Calculated properties

With PW91, we obtain for Ba₃In₂O₅Cl₂ [I4/mmm] a bulk modulus of 64 GPa.
Calculations on MgZnSe2 [R3m] with SevenNet-l3i5 (machine-learned potential) yield a bulk modulus of 47 GPa.